DFT results

Task: estimate the PET-MAD-S 1.6 (machine-learned potential) result for In5AsSb4 (R3m).
Answer: K0 46 GPa